We ran rev-vdW-DF2 on the reaction Co(Me-amd)2* → Co(CH3NC(CH3)NCH2)(Me-amd)* + H* on Co/Si-terminated CoSi(100) precovered with 5.1 CH3 per nm² (1.56 nm² cell, Me-amd: N,N'-dimethylacetamidinate) (remark: this method missed its lab check on clean surfaces' barriers) and found that its activation barrier from the adsorbed reactant is 1.15 eV and its energy of the transition state relative to the gas-phase reactant is -1.91 eV.
When dissociation of adsorbed AlH(N(CH3)2) into adsorbed AlH and adsorbed N(CH3)2 on Al/Ru-terminated RuAl(110) is calculated with r2SCAN+rVV10//rev-vdW-DF2 (remark: the same calculation in rev-vdW-DF2 missed its lab check; the slab's lower magnetic state isn't used), the activation barrier from the adsorbed reactant is 1.04 eV.
We ran r2SCAN+rVV10//rev-vdW-DF2 on the reaction Al(hfac)Cl* → Al(hfac)* + Cl* on Al/Cu-terminated η2-CuAl(001) (axes b < c < a) (hfac: hexafluoroacetylacetonate) (remark: the same calculation in rev-vdW-DF2 missed its lab check) and found that its activation barrier from the adsorbed reactant is 0.91 eV.
We ran optB88-vdW//rev-vdW-DF2 on the reaction Si2H6* → SiH3SiH2* + H* on Ni/Si-terminated NiSi(111) precovered with 1.9 Me-amd per nm² (1.54 nm² cell, Me-amd: N,N'-dimethylacetamidinate) (remark: the same calculation in rev-vdW-DF2 missed its lab check on clean surfaces' barriers; an adsorbed state may be short-lived; the layer rearranges into a higher form than its reference, and a lower one may exist; the search may have missed a lower arrangement of the layer; getting through the layer probably has a higher barrier) and found that its activation barrier from the adsorbed reactant is 0.45 eV.